{"formula": "trigonal C2NbSi", "sg": "P3m1", "case": "(0001) in-plane biaxial strain of +1.6%", "xc": "DFT (PBE)", "calculated band gap Eg [eV]": 0.00}
{"formula": "tetragonal Fe3Mn3Pt2", "sg": "P-4m2", "xc": "DFT (PBE)", "remark": "not the ground state", "V/N [Å³/atom]": 13.7}
{"formula": "cinnabar-type mercury selenide", "xc": "PBE0@PBE", "calculated band gap Eg [eV]": 1.63, "experimental value": "HgSe (F-43m): band gap 0.0 eV (zero-gap material)"}
{"formula": "Au4AgIn2Sn", "sg": "Pmm2", "case": "-2.25% uniaxial strain along [100], other dimensions held", "xc": "DFT-LDA", "N(E) within ~0.2 eV of EF [states/eV per atom]": 0.319}
{"formula": "orthorhombic CGeSiSn", "sg": "Pmm2", "xc": "r2SCAN meta-GGA", "V/N [Å³/atom]": 18.0}
{"formula": "rhombohedral EuHfP2", "sg": "R-3m", "case": "pressurized to 1.5 GPa", "xc": "DFT (PBEsol)", "a-axis lattice constant [Å]": 3.793, "c lattice constant [Å]": 19.24, "volumetric mass density [g/cc]": 8.156, "mean NN distance [Å]": 2.670, "Eu-site bond length averaged over the 6 nearest neighbours [Å]": 2.811}
{"formula": "RuCoIrPtSi8", "sg": "Pmm2", "case": "+2.4% biaxial strain in the (001) plane, other dimensions held", "xc": "DFT (PBE)", "N(E) within ~0.4 eV of EF [states/eV per atom]": 0.365}
{"formula": "wurtzite CdS", "sg": "P63mc", "case": "+2% uniaxial strain along [11-20]", "xc": "MACE-MPA-0+D3(BJ) (machine-learned potential)", "lowest optical phonon frequency at Γ (imaginary shown as negative) [cm-1]": 35.15}
{"formula": "In2PAs", "sg": "P-4m2", "xc": "HSE06 hybrid DFT", "calculated band gap Eg [eV]": 0.44}
{"formula": "orthorhombic OS3Ti2", "sg": "Amm2", "case": "uniaxial strain ε = -1.6% along [010]", "xc": "r2SCAN meta-GGA", "Fermi-level density of states [states/eV per atom]": 0.065}
{"formula": "trigonal MoSTaTe3", "sg": "P3m1", "xc": "r2SCAN+rVV10", "N(E) within ~0.2 eV of EF [states/eV per atom]": 0.569}
{"formula": "orthorhombic CsNa2S3", "sg": "Amm2", "xc": "PW91", "calculated band gap Eg [eV]": 1.24}